According to DFT-r2SCAN, Ba6Au3Cu9ZnAs11 in C222 has a lattice constant a of 6.350 Å, a lattice constant b of 19.00 Å and a lattice constant c of 10.29 Å. According to vdW-DF3-opt2, Zn at the Pt position (ZnPt) in RuPt in P4/nmm (1/16 substitution) has a density of states within about 0.4 eV of the Fermi level of 0.926 states/eV per atom.